Calculated properties

We ran r²SCAN on substitutional B on the Ta site in amorphous Ta40W35Si25 (mean of the per-site values) (remark: a learned potential made the glass) and found that its B Bader charge is -1.14 e, its Bader volume of B is 12.1 Å3, its magnetic moment of the boron atom, m(B) is 0 μ_B and its shortest interatomic distance from B is 2.14 Å.
We ran r2SCAN on r2SCAN+rVV10 geometries on a B atom (in BCl2; bonded to 2 Cl, and to 2 O of the surface) of reacted BCl3 (split into BCl2 (on Al and O) and Cl (on Al)) on bare a-Al2O3 surface (at a coverage of 0.90/nm²) (remark: one small patch, and a learned potential made the glass; other products may be lower) and found that its ground-state QTAIM charge of B is 2.20 e, its Bader charge of B with the core hole (hole charge included) is 1.30 e and its change in adsorbate Bader electron population from the ground state to the core-hole state (overestimates electron transfer) is 0.77.
We ran r²SCAN on the silicon–oxygen complex (Si_B–O_N) in c-boron nitride (defect charge of 0) and found that its 3-atom average of the B net atomic charge (Bader) at 3.0 Å from the defect center is 2.20 e, its 2-atom average of the N net atomic charge (Bader) at 3.0 Å from the defect center is -2.21 e and its 2-atom average of the B net atomic charge (Bader) at 4.2 Å from the defect center is 2.20 e.
We ran r²SCAN on interstitial B in Pd2Si (P-62m) (most stable site, B next to 2 Si and 3 Pd) and found that its net Bader charge of boron is -0.55 e and its B Bader volume is 9.3 Å3.
We ran r²SCAN on substitutional B on the Nb site in amorphous Ni60Nb40 (mean of the per-site values) (remark: a learned potential made the glass) and found that its B Bader charge is -0.69 e, its Bader volume of B is 10.8 Å3, its magnetic moment of the boron atom, m(B) is 0 μ_B and its shortest interatomic distance from B is 2.06 Å.
When a B atom (in B2H6; bonded to 3 H, and to O of the surface) of reacted B2H6 (rearranged) on surface-fluorinated monoclinic HfO2(001) bearing 7.6 bridging fluorine atoms per square nanometer (at a coverage of 0.95/nm²) is calculated with r2SCAN on r2SCAN+rVV10 geometries (remark: one of several forms of this termination; the surface is metastable, as it has a lower form; other products may be lower), the ground-state QTAIM charge of B is 1.94 e, the Bader charge of B with the core hole (hole charge included) is 0.49 e and the change in adsorbate Bader electron population from the ground state to the core-hole state (overestimates electron transfer) is 0.41.
We ran r²SCAN on the boron interstitial (B_i) in Ti2CN (#141) (most stable interstitial position, B neighbours: 1 N, 2 C, 1 Ti) and found that its net Bader charge of boron is 1.38 e and its B Bader volume is 3.0 Å3.
We ran r2SCAN on r2SCAN+rVV10 geometries on a B atom (in B2H5; bonded to 4 H and B) of the adsorbed product of the step B2H6 → H* + B2H5* (B2H6 dissociates at its B-H bond) on bare Co(0001) surface (at a coverage of 1.19/nm²) (remark: the product may have lower forms) and found that its ground-state QTAIM charge of B is 1.77 e, its Bader charge of B with the core hole (hole charge included) is -0.27 e and its change in adsorbate Bader electron population from the ground state to the core-hole state (overestimates electron transfer) is 0.79.